Simulation summary

According to Stillinger-Weber (force field), HgZn2S2Se in P3m1 has a lowest ω_opt(Γ) (< 0 if imaginary) of 58.99 1/cm.

According to DFT (PBEsol), U2OsC2 in I4/mmm (under biaxial strain of +3.6% in the (001) plane, other dimensions fixed) has a lowest ω_opt(Γ) (< 0 if imaginary) of 86.38 1/cm.

According to SevenNet-0 (machine-learned potential), Ag2SiSe3 in Cmc21 has a lowest ω_opt(Γ) (< 0 if imaginary) of 21.43 1/cm.

At the HSEsol level, MoRuCoAl in Pmmm shows a lowest ω_opt(Γ) (< 0 if imaginary) of 137.5 1/cm.

According to MACE-MPA-0 (machine-learned potential), LaYTa2O8 in I-4 has a lowest ω_opt(Γ) (< 0 if imaginary) of 75.80 1/cm.

At the PET-OMat-S (machine-learned potential) level, Nb3Pt3Ge2Si in P-62m shows a lowest ω_opt(Γ) (< 0 if imaginary) of 73.89 1/cm.

According to PET-OMAD-S (machine-learned potential), Sb9Se4S2 in P-1 has a lowest ω_opt(Γ) (< 0 if imaginary) of 49.57 1/cm.

At the SevenNet-0 (machine-learned potential) level, SrCu3Al2 in P6/mmm shows a lowest ω_opt(Γ) (< 0 if imaginary) of 66.44 1/cm.

At the PET-OMat-S (machine-learned potential) level, Ti2Pt3 in Cmcm shows a lowest ω_opt(Γ) (< 0 if imaginary) of 49.87 1/cm.

At the PET-OMAD-S (machine-learned potential) level, Ta5Ag in C2/m shows a lowest ω_opt(Γ) (< 0 if imaginary) of 78.84 1/cm.

According to PET-OMAD-S (machine-learned potential), Zr5Sn2C3 in R-3m has a lowest ω_opt(Γ) (< 0 if imaginary) of 57.40 1/cm.

According to DFT (PBEsol), FePt3Mg2 in P4/mmm has a lowest ω_opt(Γ) (< 0 if imaginary) of 84.11 1/cm.

At the DFT (PBEsol) level, FeCu7 in Fm-3m (remark: not the ground state) shows a lowest ω_opt(Γ) (< 0 if imaginary) of 117.2 1/cm.

According to DFT (PBEsol), Ta4VW5 in P4/mmm has a lowest ω_opt(Γ) (< 0 if imaginary) of 38.58 1/cm.

According to SevenNet-0 (machine-learned potential), Fe2Co3Ni4 in C2/m has a lowest ω_opt(Γ) (< 0 if imaginary) of 93.19 1/cm.

According to SG4, In3Al3As2Sb4 in P3m1 has a lowest ω_opt(Γ) (< 0 if imaginary) of 23.58 1/cm.